Computed values

Q: What does LDA on r²SCAN+rVV10 geometries give for a vacuum-separated Hf0.5Zr0.5O2 (101) slab containing 6 cation planes and constructed from the tetragonal structure (space group P42/nmc) (indexed on a 3.6 × 3.6 × 5.2 Å cell, Hf and Zr in alternate planes, bare, doped with 1 Ce for Hf per 45 Å² cell, dopants in the outermost cation layer) (remark: not checked against measurements)?
A: The Ce solution energy with fluorite CeO2 as the Ce source and monoclinic HfO2 as the sink is -0.847 eV per Ce and the change in the vacuum level difference across the slab relative to the undoped slab (surface closer to the dopants minus surface farther away) is -0.36 eV.